Computed values

## YPtAg2 in I4/mmm, (100) surface, 8.0 Å film
r²SCAN results
surface energy: 1.46 J/m²

## TiMnRhCo in F-43m, (110) surface, 4.2 Å film
GGA-PBEsol results
surface energy: 2.24 J/m²

## Cs₂Rb₂HgBi₂ in R3̄m, No. 166, (112̄0) face, 15.9 Å thick film
SevenNet-0 (machine-learned potential) results
surface energy: 0.13 J/m²

## Nb₂PdSi₂ in P4/mbm, No. 127, (100) face, 19.1 Å thick film
r2SCAN+SOC results
remark: doubtful: it includes the strain energy of another functional's geometry
surface energy: 2.48 J/m²

## CaPdBi in F4̄3m, No. 216, (110) face, 9.5 Å thick film
r²SCAN results
surface energy: 0.73 J/m²

## HfNb₂Mo₈ in C2/m, No. 12, (110) face, 9.3 Å thick film
rev-vdW-DF2 results
remark: doubtful: it includes the strain energy of another functional's geometry
surface energy: 3.35 J/m²

## Co₃Ga₂Ge₂ in Immm, No. 71, (100) face, 5.8 Å thick film
MACE-MPA-0 (machine-learned potential) results
surface energy: 1.11 J/m²

## WPd3 in Pmmn, (100) surface, 6.8 Å film
EAM (force field) results
surface energy: 1.56 J/m²

## HfAuAl in P63/mmc, (11-20) surface, 4.4 Å film
PET-OMat-S (machine-learned potential) results
surface energy: 1.40 J/m²

## Ti₂InN in P6₃/mmc, No. 194, (112̄0) face, 4.6 Å thick film
GGA-PBEsol results
surface energy: 1.99 J/m²

## NaBeP in P6̄m2, No. 187, (112̄0) face, 3.7 Å thick film
SCAN results
remark: doubtful: it includes the strain energy of another functional's geometry
surface energy: 0.90 J/m²

## CdSeO₄ in Pmn2₁, No. 31, (100) face, 13.1 Å thick film
LAK results
remark: doubtful: it includes the strain energy of another functional's geometry
surface energy: 0.52 J/m²

## Sc₂ZnGa in Fm3̄m, No. 225, (110) face, 9.3 Å thick film
WC results
remark: doubtful: it includes the strain energy of another functional's geometry
surface energy: 1.62 J/m²

## SrYAgSSe₂ in Cmcm, No. 63, (110) face, 11.8 Å thick film
GGA-PBEsol results
surface energy: 0.72 J/m²

## Sc2Zr3Zn2 in R3m, (11-20) surface, 11.9 Å film
GGA-PBEsol results
surface energy: 1.59 J/m²

## LaAlGe₂ in Cmcm, No. 63, (001) face, 4.7 Å thick film
r²SCAN results
surface energy: 0.56 J/m²

## PdAsS in P2₁3, No. 198, (001) face, 5.9 Å thick film
GGA-PBEsol results
surface energy: 0.63 J/m²

## LiAlSe2 in I-42d, (110) surface, 6.2 Å film
HSEsol results
remark: doubtful: it includes the strain energy of another functional's geometry
surface energy: 0.57 J/m²

## L21 GdAu₂In, (110) face, 7.3 Å thick film
SevenNet-l3i5 (machine-learned potential) results
surface energy: 0.62 J/m²

## KNbO3 in R-3, (10-11) surface, 9.1 Å film
MS0 results
remark: doubtful: it includes the strain energy of another functional's geometry
surface energy: 0.40 J/m²

## GdIr₂Si₂ in I4/mmm, No. 139, (100) face, 8.1 Å thick film
GGA-PBEsol results
remark: not the ground state
surface energy: 2.27 J/m²

## TlTaF₆ in Fm3̄m, No. 225, (001) face, 9.4 Å thick film
SevenNet-l3i5 (machine-learned potential) results
surface energy: 0.10 J/m²

## HfZr₂Rh₂NiAl₃ in Amm2, No. 38, (010) face, 6.1 Å thick film
vdW-DF3-opt1 results
remark: doubtful: it includes the strain energy of another functional's geometry
surface energy: 2.22 J/m²

## RuAl₂ in I4/mmm, No. 139, (001) face, 8.4 Å thick film
WC results
remark: doubtful: it includes the strain energy of another functional's geometry
surface energy: 1.80 J/m²

## Hf5Fe4Al in P4/mmm, (101) surface, 12.2 Å film
HSE results
remark: doubtful: it includes the strain energy of another functional's geometry
surface energy: 1.90 J/m²

## Mn₂Fe₃Pt₂Ni₃ in P4mm, No. 99, (110) face, 3.7 Å thick film
GGA-PBEsol results
remark: not the ground state
surface energy: 2.32 J/m²

## Cs₃VO₂S₂ in Imm2, No. 44, (100) face, 9.8 Å thick film
HISS results
remark: doubtful: it includes the strain energy of another functional's geometry
surface energy: 0.13 J/m²

## Ti₂TaMo₆ in C2/m, No. 12, (100) face, 7.7 Å thick film
GGA-PBEsol results
surface energy: 3.09 J/m²

## LaTaO4 in I41/a, (001) surface, 8.6 Å film
GGA-PBEsol results
surface energy: 0.76 J/m²

## Li₆AsSb in P6̄m2, No. 187, (112̄0) face, 11.2 Å thick film
BLYP results
remark: doubtful: it includes the strain energy of another functional's geometry
surface energy: 0.50 J/m²

## Cd₃Zn₂Se₂Te₃ in R3m, No. 160, (112̄0) face, 4.4 Å thick film
HSE results
surface energy: 0.21 J/m²

## Au₂In in I4/mcm, No. 140, (101) face, 11.4 Å thick film
LDA results
remark: doubtful: it includes the strain energy of another functional's geometry
surface energy: 1.15 J/m²